First-principles data

KTlBaZn₂Si₂Te₈ in P222; HSE; total magnetic moment per atom: 0.00 μ_B/atom
tungsten tetraboride (WB₄) in P6₃/mmc, temperature: 600, bands: hse06; Boltzmann transport at a constant relaxation time (r2SCAN's bands fitted to HSE06's, with spin-orbit coupling); Seebeck coefficient S at 600 K and zero doping: -8 μV K⁻¹